First-principles data

| compound | symmetry | theory | result | expt. |
|---|---|---|---|---|
| W2O5 | P2/m | r2SCAN+U | density 7.89 g/cm³; energy above competing phases 46 meV/atom; states at Fermi level 0.13 per eV per atom | - |
| Bi<sub>3</sub>BaK<sub>2</sub>O<sub>9</sub> | P-3m1 | r2SCAN+rVV10 | density 7.24 g/cm³; energy above competing phases -5 meV/atom; cohesive energy 4.10 eV/atom; states at Fermi level 0.05 per eV per atom | - |
| NiMgSi<sub>2</sub> | P2<sub>1</sub>/m | r²SCAN | density 3.92 g/cm³; energy above competing phases 35 meV/atom; cohesive energy 4.23 eV/atom; states at Fermi level 0.28 per eV per atom | - |
| La<sub>2</sub>Te | Pnma | PBEsol | density 6.93 g/cm³; energy above competing phases 72 meV/atom; states at Fermi level 1.10 per eV per atom | - |
| Cl | Cmce | rev-vdW-DF2 | density 2.28 g/cm³; energy above competing phases -205 meV/atom | density 2.09 g/cm³ (solid, solidified gas) |
| ordered Mg<sub>0.125</sub>Zn<sub>0.875</sub>O | P3m1 | HSE06 | density 5.31 g/cm³; energy above competing phases 9 meV/atom | - |
| stannite GaZn<sub>2</sub>CuSe<sub>4</sub> | I-42m | r2SCAN+rVV10 | density 5.48 g/cm³; energy above competing phases 4 meV/atom; cohesive energy 3.36 eV/atom | - |
| CoTaSi | Pnma | r2SCAN+rVV10 | density 11.45 g/cm³; energy above competing phases -118 meV/atom; cohesive energy 6.74 eV/atom; states at Fermi level 0.22 per eV per atom | - |